Formula	Symmetry	Theory	Formation energy [eV/atom]	experiment
TiSi	Fm-3m	SevenNet-0 (machine-learned potential)	-0.48	TiSi (Pnma): formation enthalpy -159 kJ/mol